First-principles data

When the etch reaction AgCl(s) + Hhfac(g) → Ag(hfac)(g) + HCl(g) of crystalline AgCl (Fm-3m) is calculated with ωB97M-V//r2SCAN+rVV10 (remark: only r2SCAN+rVV10 has a lab check's verdict), the ΔE<sub>overall</sub> per atom removed is 2.64 eV.
We ran HSE06 + transition-state theory with r2SCAN prefactors on interstitial H in amorphous Ga-Sn-Zn-O with an Ga:Sn:Zn atomic ratio of 1:2:4 (averaged over sites) (remark: a learned potential made the glass; not checked against measurements) and found that its order of magnitude (log10) of the per-second rate at which the proton moves to another O by its lowest-barrier hop at 100 °C, charge state +1 is 4.2, its order of magnitude (log10) of the per-second rate at which the proton moves to another O by its lowest-barrier hop at 250 °C, charge state +1 is 6.8 and its order of magnitude (log10) of the per-second rate at which the proton moves to another O by its lowest-barrier hop at 400 °C, charge state +1 is 8.2.